We ran r²SCAN+rVV10 on Rb3Y2NpSe6 in C2/m, monoclinic and found that its calculated energy gap is 1.20 eV.
When Sc3Mg3PdAu2 in P-62m, hexagonal is calculated with r²SCAN, the calculated energy gap is 0.00 eV.
When Fe2NiPt3 in Cmmm, orthorhombic is calculated with r²SCAN, the calculated energy gap is 0.00 eV.
When CsVO(PO4) in P2_12_12_1, orthorhombic is calculated with HSE, the calculated energy gap is 4.38 eV.
We ran HSE on CoPdF6 in R-3, rhombohedral and found that its calculated energy gap is 2.17 eV.
When elpasolite Cs2AgInCl6 is calculated with HSE, the calculated energy gap is 2.37 eV.
When Na5TlBr6 in C2/m, monoclinic is calculated with HSE, the calculated energy gap is 4.67 eV.
When SrRu2Sb2 in I4/mmm, tetragonal is calculated with r²SCAN, the calculated energy gap is 0.00 eV.
When Hf4Co4Ge7 in I4/mmm, tetragonal is calculated with HSE, the calculated energy gap is 0.00 eV.
When Rb3Bi2USe6 in C2/m is calculated with HSE, the calculated energy gap is 1.17 eV.
We ran HSE on HgMoCl5 in P-1, triclinic and found that its calculated energy gap is 3.26 eV.
We ran r²SCAN on Pm(CN2)Cl in P2_1/m, monoclinic (remark: 4f levels left out) and found that its calculated energy gap is 3.75 eV.
When Sr2MgS3 in P-3m1, trigonal is calculated with HSE, the calculated energy gap is 3.47 eV.
We ran r²SCAN on La2Ni4GaSn3 in P-4m2, tetragonal and found that its calculated energy gap is 0.00 eV.
We ran HSE on SrCd3Br8 in R-3m, rhombohedral and found that its calculated energy gap is 3.96 eV.
We ran r²SCAN on Cr2RhN in P-6m2 and found that its calculated energy gap is 0.00 eV.